Computed values

According to r²SCAN+rVV10, an isolated sheet of NaAlP2Se6 [C2] (2 layers) has an electron affinity of 3.87 eV.